First-principles data

We ran BLYP on ordered Mg0.5Cd0.25Zn0.25O (space group P4mm) and found that its G_VRH is 40.21 GPa, its modulus of elasticity (Hill average) is 106.5 GPa, its elastic tensor component C11 is 251.7 GPa, its elastic tensor component C12 is 53.43 GPa and its elastic tensor component C13 is 99.00 GPa.
When KSr3Zn2 (space group P4mm) is calculated with PBEsol, the lowest optical phonon frequency at Γ (imaginary shown as negative) is 30.02 cm^-1, the phonon contribution to the basal-plane electrical resistivity at 300 K is 44.39 uOhm cm, the phonon-limited electrical resistivity ρ_c at 300 K is 57.89 uOhm cm, the λ is 0.386 and the electron mean free path at 300 K is 5.126 nm.